Simulation summary

* SiO2 film on the Si(110) substrate, Si atom (bonded to 1 H at 1.59 Å and 3 Si at 2.34 to 2.35 Å; bonded to the added H; 8.7 Å into the Si from the interface) at interstitial H (charge +1; 7.6 Å into the Si from the interface) in a stack: HSE06 ΔSCF (remark: atoms' shifts narrowly missed their lab check; one small model of the interface; the frozen core made Si's shifts 12% too large in test molecules) Si 2p core-level shift relative to the same atom in the defect-free structure 1.15 eV